Calculated properties

At the vdW-DF level, KCo2In9 in P6/mmm (at a pressure of 1 GPa) shows a density of states N(E) averaged over approximately EF ± 0.4 eV of 0.456 states/eV per atom.

At the GFN1-xTB (tight binding) level, NbSeS in P-6m2 shows a density of states N(E) averaged over approximately EF ± 0.4 eV of 1.031 states/eV per atom.

At the DFT (LDA) level, TaWS2Se2 in P3m1 ([1-100] axis strained uniaxially by +1.2%) (remark: doubtful: the average over energy may be far from the value at the Fermi level itself, and can even change the other way) shows a density of states N(E) averaged over approximately EF ± 0.4 eV of 0.354 states/eV per atom.

At the DFT-r2SCAN level, CoPdNi2Si8 in Cm shows a density of states N(E) averaged over approximately EF ± 0.4 eV of 0.188 states/eV per atom.

At the DFT-r2SCAN level, Mg14CuFeO16 in P4/mmm shows a density of states N(E) averaged over approximately EF ± 0.4 eV of 0.091 states/eV per atom and a max. atomic spin moment ms of 3.692 μ_B.

At the vdW-DF-C09 level, TiMo2ReS8 in Imm2 ([100] axis strained uniaxially by -0.5%) shows a density of states N(E) averaged over approximately EF ± 0.4 eV of 0.188 states/eV per atom, an elastic strain energy of 0.294 meV atom⁻¹ and a tension-positive uniaxial stress of -1.055 GPa.

At the RPBE level, SnSiGe2 in Cm (Cm-ordered, unlike-pair fraction 44%) shows a density of states N(E) averaged over approximately EF ± 0.4 eV of 0.073 states/eV per atom.

At the DFT-PBEsol level, Ti4CrMoN6 in C2/m ([100] axis strained uniaxially by +1.2%) shows a density of states N(E) averaged over approximately EF ± 0.4 eV of 0.460 states/eV per atom, a spin polarisation near the Fermi level of 5.37 %, a max. atomic spin moment ms of 1.799 μ_B, an elastic strain energy of 1.600 meV atom⁻¹ and a tension-positive uniaxial stress of 4.462 GPa.